Calculated properties

At the r²SCAN+rVV10 with HSE06 band edges level, Fm-3m CaS(100) on I4/mcm BaTe2(101) shows a valence-band offset (CaS minus BaTe2) of -1.03 eV and a conduction-band offset (CaS minus BaTe2) of 1.29 eV.

According to r²SCAN+rVV10 with HSE06 band edges, F-43m GaSb(100) on I-42d MgSiAs2(101) has a valence-band offset (GaSb minus MgSiAs2) of 1.04 eV and a conduction-band offset (GaSb minus MgSiAs2) of -0.101 eV.

At the r²SCAN+rVV10 level, hexagonal Ti2AlC (0001) on tetragonal ZrAl3 (001), coincidence cell 2 shows an ideal work of separation of 3.94 J/m², a minimum atom–atom distance between film and substrate of 2.62 Å and a contact potential difference of 0.575 eV.

At the r²SCAN+rVV10 with HSE06 band edges level, F-43m ZnS(100) on I4/mmm Tb2O2Te(102), fit 2 (remark: 4f levels left out) shows a valence-band offset (ZnS minus Tb2O2Te) of -1.30 eV and a conduction-band offset (ZnS minus Tb2O2Te) of 0.342 eV.

At the r²SCAN+rVV10 level, P63/mmc WSe2(0001) on Pnma TlAgTe(001) shows an ideal work of separation of 0.294 J/m², a minimum atom–atom distance between film and substrate of 3.26 Å and an interface dipole potential of 0.114 eV.

At the r2SCAN meta-GGA level, Cu2CdIn2Se5 (space group C2221) shows a mass per unit volume of 5.65 g/cm3, an E_hull (compound itself excluded from the hull) of 5 meV atom⁻¹ and a cohesive energy of the solid of 3.22 eV/atom.

According to r²SCAN+rVV10, cubic GaAs (110) on cubic TiNiSn (110) has an ideal work of separation of 2.59 J/m², a minimum atom–atom distance between film and substrate of 2.33 Å and an interface dipole potential of 0.0455 eV.

At the r²SCAN+rVV10 level, P4/nmm InBi(001) on P63/mmc Ru(10-11), fit 3 shows an ideal work of separation of 2.59 J/m², a minimum atom–atom distance between film and substrate of 2.68 Å and a contact potential difference of -0.656 eV.

At the r²SCAN+rVV10 with HSE06 band edges level, cubic AlSb (110) contacted by cubic NdHg (110) (remark: this method failed a lab check: a barrier's change between two metals on one substrate; 4f levels left out) shows an n-SBH of 0.734 eV and a p-SBH of 0.821 eV.

According to r²SCAN+rVV10, P63/mmc ScAl3C3(0001) on P63mc ZnO(0001)A has an ideal work of separation of 4.14 J/m², a minimum atom–atom distance between film and substrate of 1.99 Å and an interface dipole potential of -1.62 eV.

At the r²SCAN+rVV10 level, hexagonal HfB2 (10-11) on cubic CuCl (110) shows a minimum atom–atom distance between film and substrate of 2.03 Å and an interface dipole potential of -0.110 eV.

At the r²SCAN+rVV10 level, cubic Ag (111) on hexagonal GaS (0001) shows a minimum atom–atom distance between film and substrate of 2.71 Å and an interface dipole potential of 0.313 eV.